DFT results

Compound & Case & Theory & Nb-Cl separation at the saddle point (bond formed in the reaction) [angstrom] & Nb–Cl separation at the saddle point (shortest of 3 bonds broken in the reaction) [angstrom] & Nb–Cl separation at the saddle point (longest of 3 bonds broken in the reaction) [angstrom] & Lower bound on the imaginary frequency of the transition state [cm-1] \\
\hline
Nb(110) with 0.8 Cl per nm² on its terrace & etch step *NbCl3 + *Cl → NbCl4(g) (the Nb is an adatom, and takes Cl from the terrace), 1.23 nm² cell & r²SCAN+rVV10 & 3.32 & 2.58 & 4.11 & 41 \\